B3LYP-D4/C-PCM gives the second transition state for Si–O bond breaking in SiO$_{2}$ wet etching by aqueous HF with H$_{3}$O⁺ (cluster model SiF$_{3}$-OSi(OSiH$_{3}$)$_{3}$) (3 further explicit waters, etchant at 1 mol/L, its parts already together, associative path; at this point: Si-O forms) a distance between the central Si and the leaving O of 1.718 Å, a magnitude of the imaginary frequency ν‡ of 54 1/cm, a d(Si–O) of the forming bond of 2.869 Å and an angle θ between the incipient bond and the bond to the leaving group (LG) of 73 °.

B3LYP-D4/C-PCM gives the first transition state in the aqueous cleavage of the Si-O bond of Si(OSiH3)2(CH3)-OSiH3 (a cluster model of a low-k organosilicate) by water (3 further explicit waters, in pure water, associative path; at this point: Si-O forms and 2 H transfers) a distance between the central Si and the leaving O of 1.685 Å, a magnitude of the imaginary frequency ν‡ of 277 1/cm, a d(Si–O) of the forming bond of 1.843 Å and an angle θ between the incipient bond and the bond to the leaving group (LG) of 85 °.

B3LYP-D4/C-PCM predicts that water-solvated SiF$_{3}$-OSi(OH)$_{3}$ (before any attack on the bond shown by the dash) has a distance between the central Si and the leaving O of 1.580 Å.

B3LYP-D4/C-PCM predicts that the second transition state in the aqueous cleavage of the Si-O bond of Si(OH)3-OH by HF (2 further explicit waters, etchant at 1 mol/L, associative path; at this point: 2 H transfers) has a distance between the central Si and the leaving O of 1.754 Å and a magnitude of the imaginary frequency ν‡ of 460 1/cm.

B3LYP-D4/C-PCM predicts that the first transition state in the aqueous cleavage of the Si-O bond of Si(CH3)(OH)2-OSiH3 (a cluster model of a low-k organosilicate) by HF2⁻ with NH4⁺ (3 further explicit waters, etchant at 1 mol/L, its parts already together, associative path; at this point: Si-F forms) has a distance between the central Si and the leaving O of 1.695 Å, a magnitude of the imaginary frequency ν‡ of 157 1/cm, a d(Si–F) of the forming bond of 2.241 Å and an angle θ between the incipient bond and the bond to the leaving group (LG) of 170 °.

B3LYP-D4/C-PCM gives the second intermediate in the aqueous cleavage of the Si-O bond of Si(OSiH3)2(CH3)-OSiH3 (a cluster model of a low-k organosilicate) by water (3 further explicit waters, in pure water, associative path; at this point: adduct) a distance between the central Si and the leaving O of 1.777 Å.

B3LYP-D4/C-PCM predicts that the third intermediate in the aqueous cleavage of the Si-O bond of SiF3-OAs(OH)2 (a cluster model of arsenic-doped oxide) by HF with H3O⁺ (3 further explicit waters, etchant at 1 mol/L, its parts already together, associative path; at this point: adduct) has a distance between the central Si and the leaving O of 1.847 Å.

ωB97X-D3(BJ) predicts that the gas-phase reaction Si(CH3)3(OCH3) + B(OH)(OSiH3)2 → Si(CH3)3(OB(OSiH3)2) + CH3OH (second reactant: a molecular model of boron's hydroxyl; surface modeled: silica) has a length of the new silicon–oxygen bond in the first reaction product of 1.68 Å, a Mayer bond order of the first product's new silicon–oxygen bond of 1.01, a net atomic charge on the first product's reaction-site Si from Hirshfeld population analysis of 0.46 e, a newly formed H–O bond distance in product 2 of 0.96 Å and a H–O Mayer bond order in the second product (new bond) of 0.98.

B3LYP-D4/C-PCM gives the first transition state in the aqueous cleavage of the Si-O bond of SiF3-OSiH3 (a cluster model of SiO2) by two HF (3 further explicit waters, etchant at 1 mol/L, its parts already together, associative path; at this point: Si-F forms and H transfer) a distance between the central Si and the leaving O of 1.582 Å, a magnitude of the imaginary frequency ν‡ of 38 1/cm, a d(Si–F) of the forming bond of 2.667 Å and an angle θ between the incipient bond and the bond to the leaving group (LG) of 77 °.

B3LYP-D4/C-PCM gives the intermediate of the Si(OSiH$_{3}$)$_{2}$Cl-OSiH$_{3}$ + F⁻ reaction (Si–O cleavage, aqueous, SiO$_{2}$ cluster model) (3 further explicit waters, etchant at 1 mol/L, associative path; at this point: adduct) a distance between the central Si and the leaving O of 1.633 Å, a new Si–F bond length of 1.728 Å and an angle subtended at the central atom by the added group and the leaving group of 92 °.

ωB97X-D3(BJ) gives the reactant complex of the gas-phase reaction CH3CH2OH + cyclo[OSiH2OSiH2OSiH2OSiH2] → CH3CH2OSiH2OSiH2OSiH2OSiH2OH (singlet; second reactant: a molecular model of a siloxane ring of four Si; surface modeled: silica) a r_Si–O (bond formed during the reaction) of 3.12 Å and a Mayer bond order of the new Si–O bond made by the reaction of 0.03.

B3LYP-D4/C-PCM predicts that the first transition state in the aqueous cleavage of the Si-O bond of SiF3-OPO(OH)2 (a cluster model of phosphosilicate glass) by HF (3 further explicit waters, etchant at 1 mol/L, associative path; at this point: Si-F forms and H transfer) has a distance between the central Si and the leaving O of 1.611 Å, a magnitude of the imaginary frequency ν‡ of 215 1/cm, a d(Si–F) of the forming bond of 2.306 Å and an angle θ between the incipient bond and the bond to the leaving group (LG) of 82 °.

B3LYP-D4/C-PCM predicts that the transition state in the aqueous cleavage of the Si-O bond of Si(SiH3)3-OH (a cluster model of silicon) by H3PO4 (3 further explicit waters, etchant at 1 mol/L, direct path with no adduct; at this point: Si-O forms, Si-O breaks and H transfer) has a distance between the central Si and the leaving O of 1.827 Å, a magnitude of the imaginary frequency ν‡ of 477 1/cm, a d(Si–O) of the forming bond of 2.261 Å and an angle θ between the incipient bond and the bond to the leaving group (LG) of 174 °.

B3LYP-D4/C-PCM predicts that the third intermediate in the aqueous cleavage of the Si-O bond of Si(OSiH3)2(OH)-OSiH3 (a cluster model of SiO2) by NH2O⁻ (3 further explicit waters, etchant at 1 mol/L, associative path; at this point: adduct) has a distance between the central Si and the leaving O of 1.755 Å.

B3LYP-D4/C-PCM gives the second intermediate in the aqueous cleavage of the Si-O bond of Si(OSiH3)2F-OSiH3 (a cluster model of SiO2) by water (helped by H3PO4) (3 further explicit waters, etchant at 1 mol/L, associative path; at this point: adduct) a distance between the central Si and the leaving O of 1.661 Å.

B3LYP-D4/C-PCM gives the first intermediate in the aqueous cleavage of the Si-O bond of Si(OPO(OH)2)(OSiH3)2-OSiH3 (a cluster model of SiO2) by HF with H3O⁺ (3 further explicit waters, etchant at 1 mol/L, its parts already together, associative path; at this point: adduct) a distance between the central Si and the leaving O of 1.753 Å, a new Si–F bond length of 1.758 Å and an angle subtended at the central atom by the added group and the leaving group of 177 °.

B3LYP-D4/C-PCM gives the second intermediate in the aqueous cleavage of the Si-O bond of Si(OSiH3)2F-OSiH3 (a cluster model of SiO2) by water (helped by H2PO4⁻) (3 further explicit waters, etchant at 1 mol/L, associative path; at this point: adduct) a distance between the central Si and the leaving O of 1.795 Å.

B3LYP-D4/C-PCM gives the fifth intermediate in the aqueous cleavage of the Si-O bond of SiF3-OSi(OH)3 (a cluster model of SiO2) by HO2⁻ (keeping its O-O bond) (3 further explicit waters, etchant at 1 mol/L, associative path; at this point: adduct) a distance between the central Si and the leaving O of 1.932 Å.

B3LYP-D4/C-PCM gives the first intermediate in the aqueous cleavage of the Si-O bond of Si(OH)2-O in the ring Si(OH)2O(SiH2O)2 (a cluster model of strained SiO2) by HF with H3O⁺ (3 further explicit waters, etchant at 1 mol/L, its parts already together, associative path; at this point: adduct) a distance between the central Si and the leaving O of 1.779 Å, a new Si–F bond length of 1.719 Å and an angle subtended at the central atom by the added group and the leaving group of 174 °.

B3LYP-D4/C-PCM predicts that the first transition state in the aqueous cleavage of the Si-O bond of SiF2-O in the ring SiF2O(SiH2O)2 (a cluster model of strained SiO2) by H3PO4 (3 further explicit waters, etchant at 1 mol/L, associative path; at this point: Si-O forms) has a distance between the central Si and the leaving O of 1.638 Å, a magnitude of the imaginary frequency ν‡ of 105 1/cm, a d(Si–O) of the forming bond of 2.243 Å and an angle θ between the incipient bond and the bond to the leaving group (LG) of 81 °.

B3LYP-D4/C-PCM gives the third intermediate in the aqueous cleavage of the Si-O bond of SiF3-OAs(OH)2 (a cluster model of arsenic-doped oxide) by water (helped by H3PO4) (3 further explicit waters, etchant at 1 mol/L, associative path; at this point: adduct) a distance between the central Si and the leaving O of 1.812 Å.

B3LYP-D4/C-PCM predicts that the third intermediate in the aqueous cleavage of the Si-O bond of SiF2-O in the ring SiF2O(SiH2O)4 (a cluster model of SiO2) by F⁻ (3 further explicit waters, etchant at 1 mol/L, associative path; at this point: adduct) has a distance between the central Si and the leaving O of 1.979 Å.

B3LYP-D4/C-PCM gives the fourth transition state in the aqueous cleavage of the Si-O bond of Si(OSiH3)2F-OSiH3 (a cluster model of SiO2) by NH3 (3 further explicit waters, etchant at 1 mol/L, associative path; at this point: Si-O breaks) (remark: the vibrations don't confirm a saddle) a distance between the central Si and the leaving O of 2.752 Å and a magnitude of the imaginary frequency ν‡ of 24 1/cm.

B3LYP-D4/C-PCM gives the first transition state in the aqueous cleavage of the Si-O bond of Si(CH3)2(CH2OC(O)(C(CH3)(=CH2)))-OCH2CH3 by OH⁻ (3 further explicit waters, etchant at 1 mol/L, associative path; at this point: Si-O forms and H transfer) a distance between the central Si and the leaving O of 1.739 Å, a magnitude of the imaginary frequency ν‡ of 812 1/cm, a d(Si–O) of the forming bond of 2.328 Å and an angle θ between the incipient bond and the bond to the leaving group (LG) of 175 °.

B3LYP-D4/C-PCM gives the second intermediate in the aqueous cleavage of the Si-O bond of SiF3-OSiF3 (a cluster model of SiO2) by HF with H3O⁺ (3 further explicit waters, etchant at 1 mol/L, its parts already together, associative path; at this point: adduct) a distance between the central Si and the leaving O of 1.734 Å.

B3LYP-D4/C-PCM gives the third transition state in the aqueous cleavage of the Si-O bond of SiF3-OGe(OH)3 (a cluster model of SiGe's oxide) by HF2⁻ (3 further explicit waters, etchant at 1 mol/L, associative path; at this point: Si-O breaks) a distance between the central Si and the leaving O of 3.148 Å and a magnitude of the imaginary frequency ν‡ of 53 1/cm.

B3LYP-D4/C-PCM gives the intermediate in the aqueous cleavage of the Si-O bond of Si(OCH3)2(CH=CH2)-OCH3 by OH⁻ (3 further explicit waters, etchant at 1 mol/L, associative path; at this point: adduct) a distance between the central Si and the leaving O of 1.799 Å.

B3LYP-D4/C-PCM predicts that the second intermediate in the aqueous cleavage of the Si-O bond of SiF3-OSi(CH3)3 (a cluster model of a silylated oxide or low-k film) by H3PO4 (3 further explicit waters, etchant at 1 mol/L, associative path; at this point: adduct) has a distance between the central Si and the leaving O of 1.740 Å.

B3LYP-D4/C-PCM gives the second intermediate in the aqueous cleavage of the Si-O bond of SiF3-OSi(OH)3 (a cluster model of SiO2) by water (helped by ethylenediamine) (3 further explicit waters, etchant at 1 mol/L, associative path; at this point: adduct) a distance between the central Si and the leaving O of 1.638 Å.

B3LYP-D4/C-PCM predicts that the 2nd TS for Si-O cleavage with OH⁻(aq) as the etching species and the Si(OSiH$_{3}$)$_{3}$-OSiH$_{3}$ cluster standing in for SiO$_{2}$ (3 further explicit waters, etchant at 1 mol/L, associative path; at this point: Si-O breaks) has a distance between the central Si and the leaving O of 2.417 Å and a magnitude of the imaginary frequency ν‡ of 148 1/cm.

ωB97X-D3(BJ) gives the reactant complex of the gas-phase reaction Al(CH3CH(CH3)O)(CH3)2 + cyclo[OSiH2OSiH2OSiH2OSiH2] → Al(OSiH2OSiH2OSiH2OSiH2OCH(CH3)2)(CH3)2 (singlet; second reactant: a molecular model of a siloxane ring of four Si; surface modeled: silica) a r_Si–O (bond formed during the reaction) of 2.89 Å and a Mayer bond order of the new Si–O bond made by the reaction of 0.04.

B3LYP-D4/C-PCM gives the transition state in the aqueous cleavage of the Si-O bond of Si(CH3)3-OSi(OH)3 (a cluster model of a silylated oxide or low-k film) by H2F3⁻ (3 further explicit waters, etchant at 1 mol/L, direct path with no adduct; at this point: Si-F forms, Si-O breaks and 2 H transfers) a distance between the central Si and the leaving O of 1.881 Å, a magnitude of the imaginary frequency ν‡ of 257 1/cm, a d(Si–F) of the forming bond of 2.151 Å and an angle θ between the incipient bond and the bond to the leaving group (LG) of 174 °.